| Crystal | Case | Functional | Remark | Result |
|---|---|---|---|---|
| buckled-dimer Si<sub>0.5</sub>Ge<sub>0.5</sub>(100)p(2×2) surface without adsorbates | Cl atom (bonded to Si of the surface) of reacted SiH2Cl2 (split into ClH2Si (on Ge) and Cl (on Si)), coverage 0.82 per nm² | PBEsol ΔSCF on r2SCAN+rVV10 geometries | not checked against measurements; one random arrangement of the alloy; other products may be lower | ΔBE(Cl 2p3/2) vs. Cl bonded to Si in SiH<sub>2</sub>Cl<sub>2</sub>(g) -2.59 eV |
| Ga on Hf's site near the interface of amorphous HfO2 on amorphous In3GaZn2O8 | 0.7 Å into the amorphous HfO2 from interface 2, at a site bonded to 8 O, Fermi level at the VBM of amorphous In3GaZn2O8, against α-Ga and hcp Hf | HSE06 | one site in one model; a hybrid's energy for a metal is a doubtful reference; not checked against measurements | formation energy (q = 0) 7.23 eV; formation energy (q = -1) 8.32 eV |
| the reaction WO2Cl2* → WO2Cl* + Cl* on Si-terminated tetragonal WSi2(112) precovered with 18.5 W per nm² | 1.24 nm² cell | r2SCAN+rVV10//rev-vdW-DF2 | the same calculation in rev-vdW-DF2 missed its lab check on clean surfaces' barriers; the surface itself rearranges; the layer is metastable | E<sub>TS</sub> − E(gas-phase reactant) -8.13 eV |
| monoclinic HfO<sub>2</sub>(001)/amorphous SiO<sub>2</sub> stack | Hf atom (bonded to 6 O at 2.07 to 2.53 Å and 1 Hf at 3.24 Å; 1.7 Å from the defect's centre; 1.4 Å into the monoclinic HfO2 from the interface) at an O vacancy (charge 0; 0.7 Å into the monoclinic HfO2 from the interface) in a stack | HSE06 | one small model of the interface | ground-state Hf partial charge from intrinsic atomic orbitals 1.22 e |